Calculated properties

| crystal | case | theory | remark | result |
|---|---|---|---|---|
| freestanding (111)-oriented HfO2 thin film 5 cation layers thick, cut from the ferroelectric orthorhombic Pca2_1 phase | polar axis: c, adsorbed H2O: 2 per face, cell area: 45 Å² | r²SCAN on r²SCAN+rVV10 geometries | not checked against measurements | bulk energy of the parent phase with respect to monoclinic P21/c bulk 61.7 meV per cation |
| freestanding (111)-oriented ZrO2 thin film 2 cation layers thick, cut from the ferroelectric orthorhombic Pca2_1 phase | polar axis along c, clean surfaces | r²SCAN on r²SCAN+rVV10 geometries | not checked against measurements | bulk energy of the parent phase with respect to monoclinic P21/c bulk 50.0 meV per cation; vacuum level step across the film (positive-polarization side minus negative-polarization side) -0.35 eV |